{"compound": "methylated amorphous SiO2 (a model of SiOCH), with 2.8 Si-CH3 and 1.4 OH per nm²", "system": "tricarbonyl(trimethylenemethane)ruthenium adsorbed on a full inhibitor layer of HCOOH (bound by HCOOH + OH* → CHO2* + H2O; 1.4 per nm²), 1.45 nm² cell, gas at 10 Pa", "method": "transition-state theory on rev-vdW-DF2//r2SCAN+rVV10", "remark": "not checked against measurements; one patch of a glass that a learned potential made; the slab may have a lower form; with estimated vibrations", "log10 of the equilibrium fractional coverage by the intact molecule at 250 °C, ignoring reactions": -10.4}